Simulation summary

The adsorbed product of the step GaEt3 → GaEt2* + Et* on clean (-111) face of HfO2 in the monoclinic phase (adsorbate coverage of 0.76 per nm²) was studied in r2SCAN on r2SCAN+rVV10 geometries (remark: the product may have lower forms), where its shift of the vacuum level by the adsorbate (relative to the adsorbate-free surface) equals -0.19 eV.

Within r2SCAN on r2SCAN+rVV10 geometries, intact adsorbed Ga2Cl6 on (101) surface of α-cristobalite SiO2 with a single-silanol density of 4.9 nm⁻² (adsorbate coverage of 0.61 per nm²) (remark: partly dissociated, with a bond stretched by over 18%) is found to have a shift of the vacuum level by the adsorbate (relative to the adsorbate-free surface) of 0.46 eV.

Reacted AlMe2Cl (split into C2H6Al (on F, O and Zn) and Cl (on Zn)) on wurtzite ZnO(10-10) bearing 11.9 F per nm² after fluorination (adsorbate coverage of 0.75 per nm²) was studied in r2SCAN on r2SCAN+rVV10 geometries (remark: the surface is metastable, as it has a lower form; other products may be lower), where its shift of the vacuum level by the adsorbate (relative to the adsorbate-free surface) equals -0.14 eV.

Within r2SCAN on r2SCAN+rVV10 geometries, intact adsorbed Zr(NEtMe)4 on bare Si(100) in the p(2×2) buckled-dimer reconstruction (adsorbate coverage of 0.42 per nm²) (remark: partly dissociated, with a bond stretched by over 18%) is found to have a shift of the vacuum level by the adsorbate (relative to the adsorbate-free surface) of -1.03 eV.